Computed values

1. low-density a-InGaZnO4 model with ρ = 4.75 g·cm⁻³, O atom (bonded to 1 In, 1 Ga and 2 Zn; 3.14 Å from the defect) at an O vacancy holding two H (charge 0; as two H on metals; the missing O was bonded to 2 In and 1 Ga; nearest metals Ga at 1.9 Å, In at 2.3 Å, In at 2.3 Å, In at 3.5 Å and Zn at 4.0 Å): LAK on r²SCAN geometries (remark: such values missed their lab check; a learned potential made the glass) C_Q(¹⁷O) -3.18 MHz